* Cu (Fm-3m), ordered alloy with Al substituting for 1 of 16 Cu atoms, neutral Cu15Al cell of symmetry Im-3m: r2SCAN (remark: good to about 1 Å³) volume change per Al atom (from the pure host) 2.6 Å³